Calculated properties

Formula, Space group, Case, Theory, Remark, Electron affinity [eV], experiment
Mg2CdZnSe4, P3m1, "(11-20) surface plane, t_film = 8.3 Å", DFT-PBEsol, -, 3.83, -
Ca2SnSe4, Pbam, "(010) surface, 17.5 Å film", HSEsol, -, 4.51, -
LuH2Br, R-3m, "sheet, 1 layer thick", r2SCAN+D3(BJ), -, 3.00, -
CsMgTlTe2, C2/m, "(010) surface plane, t_film = 9.4 Å", DFT (r2SCAN), -, 2.27, -
hafnium oxide (HfO2), Pmn21, "(100) surface plane, t_film = 8.5 Å", HSE12, -, 1.56, HfO2 (phase not stated): electron affinity 2.7 eV
Sb4SSeTe4, Cm, "sheet, 2 ML", r2SCAN+D3(BJ), doubtful, 4.04, -
RbAu2PSe4, I222, "(001) surface plane, t_film = 13.1 Å", DFT (r2SCAN), -, 3.62, -
CsCu5Se3, Pmma, "(100) surface plane, t_film = 5.0 Å", hybrid DFT (HSE06), -, 3.25, -
K2Mg2Si2O7, P-31m, "(10-10) surface plane, t_film = 13.2 Å", DFT (r2SCAN), -, 0.43, -
Tl2O2ClBr, Pmm2, "sheet, 2 ML", HSE06+D3, doubtful, 6.52, -
CsLiI2, Immm, "(100) surface plane, t_film = 11.7 Å", MGGAC, -, 0.84, -
MgInVCl6, P312, "(11-20) surface plane, t_film = 6.3 Å", DFT (r2SCAN), -, 5.17, -
Ba2CdZnO2S2, P3m1, "(11-20) surface plane, t_film = 6.1 Å", DFT (r2SCAN), -, 2.06, -
Zn4SSe3, P3m1, "(11-20) surface, 9.8 Å film", DFT (r2SCAN), -, 3.46, -
LaMoO4, C2/c, "(010) surface plane, t_film = 5.7 Å", DFT-PBEsol, -, 3.29, -
BaLaAgS3, P21/m, "(010) surface, 8.5 Å film", BLYP, -, 2.19, -
SrMgSn, Pnma, "(010) surface plane, t_film = 7.3 Å", mBEEF, -, 3.59, -
InAlSe3, R3m, "sheet, 1 layer thick", HSEsol, doubtful, 5.18, -
RbNbS3, Cmc21, "(010) surface plane, t_film = 6.1 Å", HSEsol, -, 4.36, -
orthorhombic calcium metaplumbate, -, "(100) surface plane, t_film = 8.9 Å", HISS, -, 5.15, -
LaHCl2, R3m, "sheet, 1 layer thick", rev-vdW-DF2, -, 3.63, -
CoSb2O3Br2, -, "Pb substituting for Sb in a sheet, 25% Pb", hybrid DFT (HSE06), not the ground state; doubtful, 5.00, -
Sr2ZnPAs, -, "(100) film, about 14 Å thick (on the ordered crystal's own axes), with N for the outermost P", DFT (r2SCAN), -, 1.86, -
La2TaN3O, Immm, "(100) surface plane, t_film = 7.9 Å", HISS, -, 1.27, -